L12 FeNi₃ by vdW-DF2 -> cell length a 3.634 Å [measured: a = 3.552 Å (ordered Cu3Au type)]